First-principles data

Task: estimate the DFT-r2SCAN result for ordered ZnSe0.0625S0.9375 (I-43m, No. 217).
Answer: compression modulus 78 GPa